Formula, Symmetry, Case, Method, Remark, Result
FeZr2Sc, -, "(001)-oriented film, ca. 8 Å thick, in the ordered crystal's own setting, outermost Fe sites occupied by Mn", HSE06, -, workfunction 3.5 eV
Ba2SrPd, Immm, "(010) surface, 6.1 Å film", SG4, doubtful: it includes the strain energy of another functional's geometry, surface energy per unit area 0.4 J/m²
K3NaCu2As2, Pm, "neutral As interstitial, 32-atom cell", SCAN0, doubtful, calculated largest energy gap near the Fermi level 1.231 eV; calculated gap between the highest occupied and lowest unoccupied levels 1.231 eV
AlGa2InPN3, Cm, -, MACE-MPA-0 (machine-learned potential), -, volume per atom 14 A^3/atom
L12-ordered Pt3Cr, -, "(111) slab, d_slab = 8.9 Å", r2SCAN, -, calculated band gap 0.0 eV
NiPt2HfSi4, Pm, "neutral point defect v_Hf, calculated in a cell of 32 atoms", LDA, -, mean density of states in a window of roughly ±0.4 eV centred on EF 0.357 states/eV per atom
SnTiHfS6, R3, "isolated sheet, layer number N = 1", r2SCAN+D3(BJ), doubtful, mh* (harmonic average over directions) 0.292 m0
Sc5Ge3, Fmmm, "neutral point defect v_Sc (11-fold site), calculated in a cell of 32 atoms", r2SCAN, -, mean density of states in a window of roughly ±0.4 eV centred on EF 0.844 states/eV per atom